Computed values

We ran rSCAN on In3PAs2 (No. 156) and found that its formation energy is -0.37 eV per atom.
When SrLi2Ga (No. 166) is calculated with PET-OMat-S (machine-learned potential), the lowest optical phonon frequency at Γ (imaginary shown as negative) is 77.11 cm⁻¹.